Calculated properties

DFT-r2SCAN gives tetragonal (P42/nmc) ZrO2 with Ga on 6.25% of the cation sites and compensating vacancies on 1.56% of the O sites (clamped to the polar phase's (001) plane at -1% biaxial strain, in its own lowest orientation, one quasi-random Zr30Ga2O63 cell) (remark: the same calculation in r2SCAN+rVV10 missed its lab check) a relative energy (polar Pca2_1 film = 0) of -1.6 meV per formula unit.
HISS gives a regular Si-O bond near the interface of HfO2/nitrided SiO2 on Si(001) (1.4 Å into the amorphous SiO2 from interface 2, the first interface of SiO2 with HfO2, total charge 0, reaction: Si-O + H2 → Si-H + H-O) (remark: one path at one site in one model; an end point may not be fully relaxed; not checked against measurements) a reverse barrier of 0.61 eV.
HSE06 on r2SCAN geometries gives an O atom (bonded to 3 Ga; 2.89 Å from the defect) at an O vacancy (charge +2; the missing O was bonded to 3 Ga; nearest metals Ga at 2.1 Å, Ga at 2.4 Å, Ga at 2.5 Å, In at 3.2 Å and Ga at 3.3 Å) in amorphous In-Ga-O with In:Ga = 1:2 (remark: such values missed their lab check; a learned potential made the glass) a ¹⁷O quadrupolar coupling constant C_Q of 6.32 MHz.
CCSD(T)//ωB97X-D3(BJ) gives the gas-phase EI fragmentation pathway W(CO)4 + e⁻ → [W(CO)3]⁺ + CO + 2e⁻ (remark: not checked against measurements) a reaction threshold energy from thermochemistry at 0 K of 9.87 eV.
DFT-r2SCAN predicts that an O atom (bonded to 1 In, 1 Ga and 1 Zn; 2.74 Å from the defect) at interstitial H (charge -1; as H on metal; nearest metals Zn at 1.6 Å, Zn at 1.8 Å, In at 2.6 Å, Ga at 3.1 Å and Ga at 3.4 Å) in In-Ga-Zn oxide (amorphous, 2:3:1 metal atomic ratio) (remark: such values missed their lab check; a learned potential made the glass; usually not the lowest form at this charge; includes a lasting rearrangement of the glass) has a ¹⁷O quadrupolar coupling constant C_Q of 5.32 MHz and an asymmetry parameter of the nuclear quadrupole interaction of 0.53.
harmonic transition-state theory on optB88-vdW//rev-vdW-DF2 predicts that the reaction Ru(dmbd)(CO)3* → Ru(dmbd)(CO)2* + CO* on Al-terminated RuAl(100) precovered with 22.3 Ru per nm² (1.61 nm² cell, dmbd: 2,3-dimethylbutadiene) (remark: the same calculation in rev-vdW-DF2 missed its lab check on clean surfaces' barriers; an adsorbed state may be short-lived; it may split as it lands; the search may have missed a lower arrangement of the layer; may be too fast, as any rise to the separated fragments isn't counted) has a log10 of the forward rate constant in s⁻¹ at 200 °C of 11.5, a log10 of the forward rate constant in s⁻¹ at 300 °C of 11.8 and a log10 of the forward rate constant in s⁻¹ at 400 °C of 12.0.
LDA on r2SCAN+rVV10 geometries predicts that an unsupported 6-cation-layer (111) slab cleaved from ferroelectric o-Hf0.5Zr0.5O2 (Pca21) (polar axis c, Hf and Zr in alternate planes, with 1 × (OH⁻ added on the positive face and H⁺ added on the negative face), doped with 1 Si for Hf per 45 Å² cell, dopants in the outermost cation layer at the polarization's positive face) (remark: not checked against measurements) has a solution energy with α-cristobalite consumed and monoclinic HfO2 released of 0.474 eV per Si.
r2SCAN with half a core hole gives an O atom (neighbours Zn at 1.89 Å (which has 4 O), In at 2.07 Å (5 O), In at 2.23 Å (5 O)) in InGaZnO4 in a low-density amorphous state at 4.75 g/cm³ (pristine, quenched model 6, 1 eV broadening, energies calibrated against the measured ZnO peak) (remark: such values missed their lab check; a learned potential made the glass) a rising-edge energy at 0.25 Mb in the O K-edge absorption spectrum of 530.93 eV, an O K-edge absorption centroid position in the 528–548 eV window of 538.30 eV, an O K-edge XAS peak position (1st of 3 peaks) of 532.4 eV, a hν at the 2nd of 3 O K-edge absorption maxima of 534.2 eV and an O K-edge XANES peak position (peak 3 of 3) of 537.8 eV.
DFT-HSE06 predicts that Mn on Ti's site in rutile TiO2 (space group P42/mnm) (charge -1, spin 2, about D2h symmetry, nucleus: Mn with 6 O at 1.94 to 2.09 Å, part of the defect and with the most spin) (remark: not checked against measurements) has a nuclear quadrupole coupling constant of ⁵⁵Mn of -55.8 MHz and a nuclear quadrupole coupling asymmetry η of 0.48.
rev-vdW-DF2 gives the elementary step NH3(ads) + I(ads) → NH2(ads) + HI(ads) on NiSi(010) (Ni/Si termination, axes b < a < c) (remark: not checked against measurements) a reaction energy relative to isolated adsorbed species, without coadsorbate interactions of 1.29 eV.
HSE06 ΔSCF predicts that a C atom (bonded to 1 H at 1.09 Å and 3 Si at 1.84 to 1.95 Å; bonded to the added H; 0.8 Å into the 4H-SiC from the interface at the C face (000-1) of 4H-SiC) at interstitial H (charge -1; 0.2 Å into the amorphous SiO2 from the interface at the C face (000-1) of 4H-SiC) in a stack of nitrogen-containing SiO2 on the ±(0001) surfaces of 4H-SiC (remark: atoms' shifts narrowly missed their lab check; one small model of the interface; atoms move off their sites) has a C 1s XPS peak shift toward higher binding energy relative to the mean line inside defect-free 4H-SiC of -0.20 eV.
harmonic transition-state theory on rev-vdW-DF2 predicts that the reaction SiH2I2* → SiH2I* + I* on Si-terminated NiSi2(111) precovered with 5.2 CH2CHCH2 per nm² (1.15 nm² cell) (remark: this method missed its lab check on clean surfaces' barriers; the surface itself rearranges; the layer has a lower arrangement that the search missed; the barrier may be too high, as the path starts above the reactants' lowest state; the layer rearranges into a higher form than its reference, and a lower one may exist; the search may have missed a lower arrangement of the layer; only an estimate, as no saddle converged) has a log10 of the forward rate constant in s⁻¹ at 200 °C of -6.0, a log10 of the forward rate constant in s⁻¹ at 300 °C of -2.7, a log10 of the forward rate constant in s⁻¹ at 400 °C of -0.4 and a log10 of the reverse rate constant in s⁻¹ at 300 °C, per site at unit coverages of -4.4.
HSE06 on r2SCAN geometries predicts that an O atom (bonded to 3 In; 3.43 Å from the defect) at an O vacancy (charge +2; the missing O was bonded to 1 In, 2 Ga and 1 Zn; nearest metals In at 2.3 Å, Zn at 2.4 Å, Ga at 2.6 Å, Ga at 2.7 Å and Ga at 3.1 Å) in In-Ga-Zn oxide (amorphous, 3:2:1 metal atomic ratio) (remark: such values missed their lab check; a learned potential made the glass) has a ¹⁷O quadrupolar coupling constant C_Q of 5.60 MHz.
optB86b-vdW on r2SCAN geometries gives vacancy-assisted antimony migration in AlMo3 (space group No. 223) (solute Sb substituted for Mo plus an Mo vacancy as the starting pair, whose minimum-energy configuration has Sb on the Al site, rich conditions bounded by the pure elements or by vacancies forming spontaneously, ignoring competing phases) (remark: the same calculation in r2SCAN missed its lab check; an upper bound; diffusion in real samples may be far faster) an activation energy for diffusion including vacancy formation in the molybdenum-rich limit of 5.11 eV and an activation energy for diffusion including vacancy formation in the aluminum-rich limit of 4.80 eV.
optB88-vdW//rev-vdW-DF2 gives HfF4(g) + 4 SiH4(g) → HfSi2(s) + 2 SiF2(g) + 8 H2(g) (remark: this method missed its lab check, putting depositions too far uphill) a ΔE_el for the reaction of 2.51 eV, a Gibbs free energy of reaction at 200 °C and 1 bar partial pressure of each gas of -0.48 eV, a Gibbs free energy of reaction at 300 °C and 1 bar partial pressure of each gas of -1.04 eV and a Gibbs free energy of reaction at 400 °C and 1 bar partial pressure of each gas of -1.61 eV.
ωB97M-V/SMD//B3LYP-D4 gives HF attack on cluster-modeled low-k organosilicate (Si(CH3)(OH)2-OSiH3) in water with Si-O bond rupture (2 extra explicit H2O, [etchant] = 1 M, associative pathway) (remark: this method missed its lab check) a ΔG_RC relative to isolated reactants (T = 25 °C) of 21.1 kJ/mol, a relative Gibbs free energy of TS1 (Si-F bond forming and 2 H transfers, 25 °C, separated reactants set to zero) of 69.6 kJ/mol, a free energy of intermediate 1 (adduct) at 25 °C with respect to the separated reactants of 65.8 kJ/mol, a Gibbs free energy of TS2 (2 H transfers) relative to the separated reactants at 25 °C of 67.5 kJ/mol, a Gibbs energy ΔG of the 2nd intermediate (addition complex) relative to the infinitely separated reactants at 25 °C of 43.9 kJ/mol and a Gibbs free energy change from the separated reactants to the product complex at 25 °C of 10.7 kJ/mol.
harmonic transition-state theory on optB88-vdW//rev-vdW-DF2 gives the reaction Hf(NH)F* → HfF* + NH* on Hf/N-terminated HfN(100) (remark: the same calculation in rev-vdW-DF2 missed its lab check on barriers; the saddle has no imaginary mode on a rigid slab) a log10 of the forward rate constant in s⁻¹ at 200 °C of -14.4, a log10 of the forward rate constant in s⁻¹ at 300 °C of -9.5, a log10 of the forward rate constant in s⁻¹ at 400 °C of -6.2 and a log10 of the reverse rate constant in s⁻¹ at 300 °C, per site at unit coverages of 9.3.
RPBE at r2SCAN's lattice gives an arsenic-on-silicon substitution next to a sulfur-on-carbon substitution (As_{Si}–S_{C}) in 4H-silicon carbide (4H polytype, charge +1, C3v symmetry, atom: the defect's S, with 3 Si and 1 As as neighbours) an ω_E (stiffest axis, all other atoms clamped) of 415 cm-1.
HSE06 on r2SCAN geometries predicts that an H atom (neighbours In at 2.05 Å (which has 4 O), In at 2.08 Å (5 O), In at 2.44 Å (5 O); nearest O at 2.56 and 2.65 Å) at interstitial H (charge -1; as H on metal; nearest metals In at 2.0 Å, In at 2.1 Å, In at 2.4 Å, In at 2.8 Å and In at 3.3 Å) in amorphous In2O3 (remark: such values missed their lab check, which had only other elements; a learned potential made the glass; usually not the lowest form at this charge) has a ²H quadrupole coupling constant C_Q of -0.024 MHz and an asymmetry parameter of the nuclear quadrupole interaction of 0.57.
LAK on r2SCAN geometries predicts that a Ga atom (bonded to 5 O at 1.85 to 2.04 Å) in Ga2O3 in the amorphous phase (sample 6, generated by quenching, no defect introduced) (remark: such values missed their lab check; a learned potential made the glass; the sign means little, as η is near 1) has a gallium-71 quadrupolar coupling C_Q of -31.5 MHz.
RPBE gives Pd transport along the coincidence interface of Rh(111) with SiO2(0001) (α-quartz, O-terminated) (13:4 heterointerface supercell, azimuthal angle 13.9°, misfit strain of -1.5% and -1.5% accommodated in SiO2) (remark: the same calculation in r2SCAN missed its lab check; an idealized interface) a segregation energy, E_seg, with respect to the most stable bulk site in Rh (negative for attraction) of -0.55 eV.
r2SCAN+rVV10 predicts that antipolar orthorhombic (Pbca) ZrO2 with Mg on 6.25% of the cation sites and Mo on 6.25% of the cation sites (stress-free, one quasi-random Zr28Mg2Mo2O64 cell) has an effective coordination number of O of 3.3 and an average bond length l_av of O of 2.123 Å.
one-shot HSE06 on r2SCAN+rVV10 orbitals and geometries gives a free-standing (-111) film of 6 cation layers cut from monoclinic (P21/c) Hf0.5Zr0.5O2 (Hf and Zr in alternate planes, with 2 H2O taken up on each face, doped with 1 Ge for Hf per 44 Å² cell, dopants in the middle layers) (remark: not checked against measurements) a Ge solution energy with rutile GeO2 as reactant and monoclinic HfO2 as product of 1.137 eV per Ge.
DFT-r2SCAN predicts that a titanium-on-magnesium substitution next to hydrogen at an interstitial site (Ti_{Mg}–H_{i}) in rock-salt magnesium oxide (charge +1, atom: Mg with 1 H at 1.92 Å and 6 O at 2.05 to 2.26 Å, 1.9 Å from the defect) has a ground-state partial charge on magnesium from Bader analysis of 1.67 e and a Δq_Bader(Mg) relative to the pristine bulk of 0.00 e.
PBE0-D3(BJ) on r2SCAN+rVV10 geometries predicts that the reaction Hf-O + H2 → Hf-H + H-O of one molecule with one Hf-O bond in Hf2Si2O5N2 glass (at one 1.96 Å bond picked for a low transition state, with the attacked Hf bonded to 4 O and 2 N, and the leaving O to 1 Si and 1 Hf at an angle of 131° to the bond) (remark: a learned potential made the glass) has a calculated supercell bandgap at the Γ point prior to insertion of the molecule of 4.96 eV and a calculated supercell band gap at Γ with the unreacted molecule nearby of 5.04 eV.
r2SCAN+rVV10 gives the band of the torsion of OH bonded to Si (mixed with the bend of OH bonded to Ru; the higher in wavenumber of 2 such; one mode per cell) at the reacting site after the step O-Ru(C5H5)(CO)2* + H2O → O-Ru(OH)(CO)2* + CpH (earlier: RuCpEt(CO)2 binds at O-H and loses Et as C2H6) on low-cristobalite SiO2(101) (single-silanol coverage: 4.9 nm⁻²) (in-plane cell area of 1.6 nm²) (remark: not checked against measurements; the product may have lower forms) an infrared intensity per cell for polarization perpendicular to the surface of 33 km/mol.
r2SCAN ΔSCF predicts that an O atom (neighbours Ga at 1.85 Å (which has 4 O), Ga at 2.00 Å (6 O), Zn at 2.04 Å (4 O), Zn at 2.18 Å (3 O); 2.87 Å from the defect) at an O vacancy (charge 0; the missing O was bonded to 1 Ga and 2 Zn; nearest metals Zn at 1.4 Å, Ga at 1.7 Å, Zn at 1.9 Å, Ga at 3.1 Å and Ga at 3.4 Å) in amorphous Ga-Zn-O with Ga:Zn = 1:1 (remark: not checked against measurements; a learned potential made the glass) has an O 1s BE shift vs. mean O BE of the defect-free film of 0.13 eV.
B2GP-PLYP-D3(BJ)//ωB97X-D3(BJ) predicts that gaseous YCl2(OtBu) (name: (tert-butoxo)dichloroyttrium) (remark: not checked against measurements) has a VIE of 10.26 eV, an adiabatic ionization potential of 9.39 eV, a vertical electron affinity (VEA) of 0.93 eV, an adiabatic electron affinity of 1.08 eV and a vertical detachment energy of the anion of 1.30 eV.
r2SCAN with semicore states predicts that an O atom (bonded to 3 In and 1 Zn at 1.94 to 2.20 Å) in In-Ga-Zn oxide (amorphous, 4:1:1 metal atomic ratio) (sample 7, generated by quenching, no defect introduced) (remark: such values missed their lab check; a learned potential made the glass) has a ¹⁷O quadrupolar coupling constant C_Q of -2.77 MHz.
B3LYP-D4/C-PCM predicts that the second intermediate in the aqueous cleavage of the Zr-O bond of Zr(OSiH3)2(OH)-OSiH3 (a cluster model of a silicate of Zr) by H2O2 (keeping its O-O bond) (3 further explicit waters, etchant at 1 mol/L, a path on which the metal first binds the new group; at this point: with the bond whole and a new group other than water on the metal) has a Zr-O bond distance (bond to the leaving group) of 2.034 Å.
binary-encounter-Bethe (BEB) theory on G0W0 levels//ωB97X-D3(BJ) predicts that gaseous SnH3(OMe) (name: trihydrido(methoxo)tin) (remark: not checked against measurements) has an electron energy at the ionization cross section maximum of 70 eV.
r2SCAN with half a core hole gives an O atom (of a hydroxyl; neighbours Ga at 1.95 Å (which has 5 O), Zn at 2.10 Å (4 O), Zn at 2.10 Å (5 O); H at 1.000 Å; 1.0 Å from the defect) at interstitial H (charge +1; as a hydroxyl; nearest metals Ga at 2.4 Å, Zn at 2.5 Å, Zn at 2.5 Å, Ga at 2.7 Å and Ga at 2.8 Å) in amorphous Ga-Zn-O with Ga:Zn = 2:1 (spectrum broadened by 1 eV, photon energies calibrated using the experimental ZnO peak) (remark: such values missed their lab check; a learned potential made the glass) a rising-edge energy at 0.25 Mb in the O K-edge absorption spectrum of 534.35 eV, an O K-edge absorption centroid position in the 528–548 eV window of 540.24 eV and an energy of the absorption maximum in the single-peaked O K-edge spectrum of 540.5 eV.